Simulation summary

r²SCAN+rVV10 shifted to the HSE06 gap predicts that Y2OTe2 in Ibam has a photon energy at which the direct absorption coefficient reaches 10 μm⁻¹ of 2.59 eV and an absorption coefficient at 589 nm from direct transitions of 6.4 per μm.
r²SCAN+rVV10 shifted to the HSE06 gap predicts that triclinic Rb4OsN3 in P-1, #2 has a photon energy at which the direct absorption coefficient reaches 10 μm⁻¹ of 3.92 eV.
r²SCAN+U shifted to the HSE06 gap predicts that K2UBr2Cl4 in C2/m has a photon energy at which the direct absorption coefficient reaches 10 μm⁻¹ of 5.59 eV.
r²SCAN+rVV10 shifted to the HSE06 gap predicts that orthorhombic CsSb (cesium monoantimonide) in P212121, #19 has a photon energy at which the direct absorption coefficient reaches 10 μm⁻¹ of 1.94 eV.
r²SCAN+rVV10 shifted to the HSE06 gap gives AsI3F6 in P-1 a photon energy at which the direct absorption coefficient reaches 10 μm⁻¹ of 3.16 eV.
r²SCAN shifted to the HSE06 gap predicts that monoclinic Lu5Re2O12 in C2/m, #12 has a photon energy at which the direct absorption coefficient reaches 10 μm⁻¹ of 0.74 eV and an absorption coefficient at 589 nm from direct transitions of 5.0 per μm.
r²SCAN+U shifted to the HSE06 gap predicts that triclinic RaLuFe4O7 in P1, #1 has a photon energy at which the direct absorption coefficient reaches 10 μm⁻¹ of 2.70 eV.
r²SCAN+rVV10 shifted to the HSE06 gap gives monoclinic NaVP2Se6 in C2, #5 a photon energy at which the direct absorption coefficient reaches 10 μm⁻¹ of 2.84 eV.
r²SCAN+U+rVV10 shifted to the HSE06 gap predicts that orthorhombic TiOF (titanium(III) oxyfluoride) in Pmmn, #59 has a photon energy at which the direct absorption coefficient reaches 10 μm⁻¹ of 5.62 eV.
r²SCAN+rVV10 shifted to the HSE06 gap predicts that tetragonal BaSbTe2F in P4/nmm, #129 has a photon energy at which the direct absorption coefficient reaches 10 μm⁻¹ of 0.54 eV.
r²SCAN+U shifted to the HSE06 gap gives monoclinic MnO(SeO4) in C2/c, #15 a photon energy at which the direct absorption coefficient reaches 10 μm⁻¹ of 2.56 eV.
r²SCAN+rVV10 shifted to the HSE06 gap gives tetragonal RbTlSnCl4 in I4mm, #107 a photon energy at which the direct absorption coefficient reaches 10 μm⁻¹ of 2.39 eV.
r²SCAN+rVV10 shifted to the HSE06 gap gives triclinic C30H24N4 in P-1, #2 a photon energy at which the direct absorption coefficient reaches 10 μm⁻¹ of 3.22 eV.
r²SCAN+U shifted to the HSE06 gap predicts that orthorhombic RbK2VF5 in Immm, #71 has a photon energy at which the direct absorption coefficient reaches 10 μm⁻¹ of 8.33 eV.
r²SCAN shifted to the HSE06 gap predicts that Sr7Ir4O15 in P21 has a photon energy at which the direct absorption coefficient reaches 10 μm⁻¹ of 1.98 eV.
r²SCAN+U shifted to the HSE06 gap predicts that monoclinic La3Al2TiO9 in C2/m, #12 has a photon energy at which the direct absorption coefficient reaches 10 μm⁻¹ of 5.35 eV.
r²SCAN+U+rVV10 shifted to the HSE06 gap gives Rb2CuVCl6 in P-3m1 a photon energy at which the direct absorption coefficient reaches 10 μm⁻¹ of 1.87 eV.
r²SCAN+U shifted to the HSE06 gap gives tetragonal K2NaMnF6 in I4/mmm, #139 a photon energy at which the direct absorption coefficient reaches 10 μm⁻¹ of 7.13 eV.
r²SCAN shifted to the HSE06 gap + spin-orbit coupling predicts that trigonal Rb2PtC2 in P-3m1, #164 has a photon energy at which the direct absorption coefficient reaches 10 μm⁻¹ of 1.94 eV and an absorption coefficient at 589 nm from direct transitions of 15 per μm.
r²SCAN shifted to the HSE06 gap gives orthorhombic NpO2(IO3) in Pna21, #33 a photon energy at which the direct absorption coefficient reaches 10 μm⁻¹ of 6.18 eV.
r²SCAN+rVV10 shifted to the HSE06 gap gives tetragonal CsRbGeBr4 in I4mm, #107 a photon energy at which the direct absorption coefficient reaches 10 μm⁻¹ of 2.08 eV.
r²SCAN+rVV10 shifted to the HSE06 gap predicts that CsTlGeBr4 in I4mm has a photon energy at which the direct absorption coefficient reaches 10 μm⁻¹ of 2.17 eV.
r²SCAN+rVV10 shifted to the HSE06 gap predicts that orthorhombic NH4(H2O2)F in Pnma, #62 has a photon energy at which the direct absorption coefficient reaches 10 μm⁻¹ of 9.73 eV.
r²SCAN shifted to the HSE06 gap gives rhombohedral Ca13Sc6F43 in R3, #146 a photon energy at which the direct absorption coefficient reaches 10 μm⁻¹ of 0.78 eV.